Computed values

| formula | case | method | remark | result |
|---|---|---|---|---|
| AlN | nearest-neighbor H(i)–N(i) pair, charge -1, spin 1/2, about Cs symmetry, nucleus: N with 4 Al at 1.76 to 1.94 Å and 1 N at 2.00 Å, part of the defect and with the most spin | DD-PBE0 on HSE06 geometries | this charge is never the stable one | isotropic ¹⁴N hyperfine coupling a 29.9 MHz; axial ¹⁴N hyperfine coupling b (A∥ = a + 2b) 32.4 MHz; quadrupole coupling eQVzz/h of ¹⁴N 3.45 MHz; net spin on the atom (in its Voronoi cell) 0.574 electrons |
| β-Si3N4 | nearest-neighbor P(Si)–P(Si) pair, charge +1, spin 1/2, about C1 symmetry, nucleus: N with 1 P at 1.69 Å and 2 Si at 1.72 to 1.76 Å, 1.69 Å from the atom with the most spin | r2SCAN on HSE06 geometries | this charge is never the stable one; in a test radical the isotropic part was over 25% off the all-electron value | isotropic ¹⁴N hyperfine coupling a 52.6 MHz; axial ¹⁴N hyperfine coupling b (A∥ = a + 2b) 4.44 MHz |